the gas-phase dissociative ionization e⁻ + Ta(NtBu)(NH2) → Ta(NtBu)⁺ + NH2 + 2 e⁻ by B2GP-PLYP-D3(BJ)//ωB97X-D3(BJ) (remark: not checked against measurements; spin-contaminated; a ground state's spin is unsure) -> thermochemical threshold at 0 K 10.79 eV